Crystal & Symmetry & System & Functional & Remark & Result \\
\hline
K2Na2HgAs2 & R-3m & (11-20) surface, 13.3 Å film & HSE06 hybrid DFT & - & mean nearest-neighbor separation 2.851 Å; geometric slab thickness excluding atomic radii 11.35 Å; smallest interatomic separation 2.477 Å \\
Pd$_{12}$Ag$_3$Cu & P4/mmm, #123 & neutral vacancy on the Ag sublattice (site 1 of 2), 32-atom supercell & N12 & - & near-Fermi-level density of states (DOS, window half-width ≈ 0.4 eV) 1.016 states/eV per atom \\
SrBiSe$_2$F & P4/nmm, #129 & - & rVV10 & doubtful: the cell is unstable against strain in DFT & C11 95.58 GPa; C12 40.43 GPa; C13 31.62 GPa; C33 63.01 GPa; C44 -8.60 GPa \\
Ag$_2$SiTe$_3$ & P2$_1$/c, #14 & - & DFT (PBEsol) & - & calculated widest band gap in the vicinity of the Fermi level 0.416 eV; calculated gap between the highest occupied and lowest unoccupied levels 0.416 eV \\
Fr$_2$TlTaO$_4$ & Imm2, #44 & neutral Tl-on-Ta antisite, 32-atom simulation cell, with respect to the elemental phases & HSE06 hybrid DFT & doubtful: it includes the strain energy of another functional's geometry & formation enthalpy 12.2 eV \\
SnGe4Se4Te & R3m & (11-20) surface, 6.0 Å film & DFT (PBEsol) & - & surface formation energy 0.4 J m⁻² \\
Li$_3$CuCl$_4$ & R3m, #160 & neutral vacancy on the Cu sublattice, 32-atom supercell & r2SCAN meta-GGA & - & net spin magnetisation per cell 1 μ_B; maximum site-projected spin moment 0.257 μ_B \\
SnZrCl6 & R-3 & Ag substituting for Sn, 1 in 4 & PET-OMat-S (machine-learned potential) & - & ΔE$_{sub}$ 1.8 eV \\